Calculated properties

scission of surface-bound CF2C(O)O into surface-bound CF2 and CO2 on Rh(100) | rev-vdW-DF2 | C-C distance in the transition state (breaking bond) 2.00 Å | magnitude of the transition state's imaginary frequency (rigid slab) 461 cm-1 | net Bader charge on the adsorbate in the transition state -0.82 e | zero-point correction to the forward barrier -0.07 eV
the reaction CHCHCC* → C2H2* + C2* on Co/Si-terminated CoSi2(110) | rev-vdW-DF2 | C-C distance in the transition state (breaking bond) 2.14 Å | magnitude of the transition state's imaginary frequency (rigid slab) 419 cm-1 | net Bader charge on the adsorbate in the transition state -2.94 e | zero-point correction to the forward barrier -0.07 eV